Calculated properties

crystal, case, functional, remark, reaction energy (electronic) [eV], reaction free energy at 200 °C with each gas at 1 bar [eV], reaction free energy at 300 °C with each gas at 1 bar [eV], reaction free energy at 400 °C with each gas at 1 bar [eV]
"deposition of solid Mo from MoOCl3 vapor and 3/2 equiv of gaseous CH3OH with 3/2 HCHO, 1/2 O2 and 3 HCl as gas-phase byproducts", -, RPBE//rev-vdW-DF2, "this method missed its lab check, putting depositions too far uphill", 4.63, 2.83, 2.54, 2.25
the reaction Ru(EtCp)(dmpd)(g) + 4 CH3CH2OH(g) → Ru(s) + 4 CH3CHO(g) + 7 C2H4(g), "dmpd: 2,4-dimethylpentadienyl", r2SCAN+rVV10//rev-vdW-DF2, "this method missed its lab check, putting depositions too far uphill", 6.64, 0.93, -0.10, -1.12